{"formula": "trigonal Ti2CoPd2Si4", "sg": "P-3m1", "case": "under uniaxial strain of +0.8% in the [11-20] direction", "xc": "r2SCAN", "mean transverse normal strain [%]": -0.286}